Q: What does r²SCAN give for TiPt$_{2}$Se$_{6}$ [P$\bar{3}$m1, trigonal] (8 GPa)?
A: The DOS near E$_{F}$ (about ±0.2 eV) is 0.245 states/eV per atom.

Task: estimate the r²SCAN result for BaCaNb$_{2}$O$_{6}$ [Fm$\bar{3}$m, cubic] (7.5 GPa).
Answer: DOS near E$_{F}$ (about ±0.2 eV) 0.231 states/eV per atom

Task: estimate the HSE result for Sc$_{2}$HfPt$_{3}$ [Immm, orthorhombic].
Answer: DOS near E$_{F}$ (about ±0.2 eV) 0.390 states/eV per atom

Task: estimate the r²SCAN result for CrCu$_{5}$ [P4/mmm, tetragonal] (remark: not the ground state; doubtful).
Answer: DOS near E$_{F}$ (about ±0.2 eV) 0.501 states/eV per atom

Task: estimate the r²SCAN+rVV10 result for AlB2-type titanium diboride (uniaxial strain ε = -1.5% along [11$\bar{2}$0]).
Answer: DOS near E$_{F}$ (about ±0.2 eV) 0.130 states/eV per atom, E(ε) − E(0) 4.125 meV per atom and longitudinal stress in uniaxial tension (+) or compression (−) -10.21 GPa

Q: What does vdW-DF3-opt1 give for Ti2Se [P4/nmm] (on the lattice of Zr2Se)?
A: The DOS near E$_{F}$ (about ±0.2 eV) is 0.658 states/eV per atom.

Q: What does DFT-LDA give for WMo3N4 [Pmm2]?
A: The DOS near E$_{F}$ (about ±0.2 eV) is 0.546 states/eV per atom.

Task: estimate the r²SCAN result for ZrTaMo$_{2}$ [Fm$\bar{3}$m, cubic].
Answer: DOS near E$_{F}$ (about ±0.2 eV) 1.132 states/eV per atom, average v$_{F}$ 5.231 10⁵ m/s, Drude ħω_p (rms average over x, y and z) 8.021 eV and ρ × λ (directional average) 5.213 10⁻¹⁶ Ω m²

Q: What does GGA-PBEsol give for NbAu5 [Cmmm] (-1.6% uniaxial strain along [001])?
A: The DOS near E$_{F}$ (about ±0.2 eV) is 0.848 states/eV per atom, the E(ε) − E(0) is 0.588 meV per atom and the longitudinal stress in uniaxial tension (+) or compression (−) is -0.853 GPa.

Q: What does HSE give for FeGa$_{2}$Si [P6$_{3}$/mmc, hexagonal] (-2.4% isotropic strain within the (0001) plane)?
A: The DOS near E$_{F}$ (about ±0.2 eV) is 0.278 states/eV per atom, the E(ε) − E(0) is 20.66 meV per atom and the average in-plane stress (tensile positive) is -11.01 GPa.

Q: What does SCAN give for YTiAg$_{4}$ [Cmmm, orthorhombic] (at the lattice parameters of YScAg$_{4}$)?
A: The DOS near E$_{F}$ (about ±0.2 eV) is 0.383 states/eV per atom, the spin polarization P close to the Fermi level is 1.29 % and the highest spin moment of any atom is 1.010 μB.

Task: estimate the rSCAN result for Ta3W [Fm-3m] (on the lattice of V3W).
Answer: DOS near E$_{F}$ (about ±0.2 eV) 0.766 states/eV per atom and average v$_{F}$ 7.953 10⁵ m/s

Q: What does r²SCAN+rVV10 give for SnHfTe₄ [No. 156]?
A: The DOS near E$_{F}$ (about ±0.2 eV) is 0.238 states/eV per atom.

Q: What does DFT-LDA give for W$_{3}$Cr [Cmmm, orthorhombic]?
A: The DOS near E$_{F}$ (about ±0.2 eV) is 0.641 states/eV per atom and the average v$_{F}$ is 5.464 10⁵ m/s.

Q: What does SOGGA11 give for Ti$_{3}$NbIn$_{2}$ [P4/mmm, tetragonal] (10 GPa)?
A: The DOS near E$_{F}$ (about ±0.2 eV) is 0.708 states/eV per atom.

Task: estimate the DFT-LDA result for NbWSSe$_{3}$ [P3m1, trigonal].
Answer: DOS near E$_{F}$ (about ±0.2 eV) 0.466 states/eV per atom

Task: estimate the HSE12 result for RuCoAl [Cmcm] (-0.8% biaxial strain in the (001) plane).
Answer: DOS near E$_{F}$ (about ±0.2 eV) 0.253 states/eV per atom, spin polarization P close to the Fermi level -6.78 %, highest spin moment of any atom 2.307 μB, E(ε) − E(0) 2.096 meV per atom and average in-plane stress (tensile positive) -3.078 GPa

Q: What does HSE give for CaNbP [P4/nmm, tetragonal] (at the lattice parameters of CaZrP)?
A: The DOS near E$_{F}$ (about ±0.2 eV) is 0.690 states/eV per atom.

Task: estimate the GGA-PBEsol result for InPtAl$_{5}$ [P4/mmm, tetragonal].
Answer: DOS near E$_{F}$ (about ±0.2 eV) 0.402 states/eV per atom

Task: estimate the r²SCAN+SOC result for MoIr [Cmmm, orthorhombic].
Answer: DOS near E$_{F}$ (about ±0.2 eV) 0.814 states/eV per atom and average v$_{F}$ 3.714 10⁵ m/s

Task: estimate the GGA-PBEsol result for Sc$_{3}$NiCu$_{2}$ [Cmmm, orthorhombic] (8 GPa).
Answer: DOS near E$_{F}$ (about ±0.2 eV) 0.661 states/eV per atom

Task: estimate the r²SCAN result for AgAu$_{5}$Sn$_{2}$ [I4/mmm, tetragonal].
Answer: DOS near E$_{F}$ (about ±0.2 eV) 0.333 states/eV per atom

Q: What does GGA-PBEsol give for Sc$_{2}$CuAl$_{3}$ [Cm, monoclinic]?
A: The DOS near E$_{F}$ (about ±0.2 eV) is 0.653 states/eV per atom, the arithmetic mean of the Voigt and Reuss shear moduli is 62.80 GPa, the VRH Young's modulus is 153.0 GPa, the Drude ħω_p (rms average over x, y and z) is 3.895 eV, the ρ × λ (directional average) is 13.39 10⁻¹⁶ Ω m² and the isotropic Poisson ratio (VRH) is 0.218.

Task: estimate the r²SCAN result for CdY2Ag [P4/mmm] (on the lattice of MgY2Ag).
Answer: DOS near E$_{F}$ (about ±0.2 eV) 0.743 states/eV per atom and average v$_{F}$ 3.845 10⁵ m/s